We ran r2SCAN on the (100) surface of PdSeS in Pca21 (5.8 Å film) (remark: doubtful: it includes the strain energy of another functional's geometry) and found that its surface energy is 0.30 J/m². When the (100) facet of sodium orthovanadate in #121 (10.0 Å thin film) is calculated with PET-OMat-S+D3(BJ) (machine-learned potential), the surface energy is 0.95 J/m². When the (11-20) facet of CoRh in #187 (9.2 Å thin film) is calculated with PBEsol, the surface energy is 2.74 J/m². When the (100) facet of cesium lead bromide in #140 (4.1 Å thin film) is calculated with PBEsol, the surface energy is 0.21 J/m². We ran PBE on the (11-20) surface of Mo2N in R-3m (4.4 Å film) and found that its surface energy is 2.61 J/m². When the (010) surface of ScAlN2 in Pna21 (6.8 Å film) is calculated with PBEsol, the surface energy is 1.85 J/m². We ran r2SCAN on the (100) facet of Nb₂TiHf₃N₆ in #12 (13.4 Å thin film) (remark: doubtful: it includes the strain energy of another functional's geometry) and found that its surface energy is 1.49 J/m². We ran MEAM (force field) on the (100) surface of MoSi2-type Ti2Pd in I4/mmm (4.6 Å film) and found that its surface energy is 2.82 J/m².